{"compound": "stack of MoSe2, MoSe2 and WSe2 (bottom to top) in AbA CaC BcB stacking", "system": "stacking sequence read from the bottom up, capital letters denote anions, lattice-matched by strain", "method": "optB86b-vdW", "remark": "not checked against measurements", "spacing between the facing atomic planes of layers 1 and 2 (from the bottom) [Å]": 3.167, "spacing between the facing atomic planes of layers 2 and 3 (from the bottom) [Å]": 3.180}